First-principles data

amorphous SiO$_2$ film surface carrying 4.1 fluorine atoms per nm², etch step (*O)SiF3 + CF3(g) → *OCF3 + SiF3(g) (CF3• breaking the last Si-O back bond, from the O side; once the site has reacted with 1 HF), initial Si site coordination: 3 F at 1.56/1.56/1.57 Å + 1 O at 1.60 Å, A$_{cell}$ = 1.45 nm²; r2SCAN+rVV10 (remark: not checked against measurements; one patch of a glass that a learned potential made; one site of one small amorphous model; the surface is metastable, as it has a lower form); adsorption energy before reaction (negative if bound) -0.23 eV; reaction energy (from the separated reactants to the separated products) 1.46 eV; reaction energy (from the separated reactants to the adsorbed products, before desorption) 1.62 eV